Simulation summary

- tetragonal WO₃ (100) surface (space group P4/ncc), 5.3 Å film: GGA-PBE surface energy 0.76 J/m2
- ZnGeN₂ (space group R3m), carbon substituting for nitrogen (C(N)) (next to 1 Ge and 3 Zn), under -0.8% of biaxial strain in the (0001) plane (on the ordered crystal's own axes), 1 in 14: PBE+D3 (remark: doubtful: the moment doesn't fit the electron count, so bands are partly filled on this k-mesh) calculated gap between filled and empty levels 0.000 eV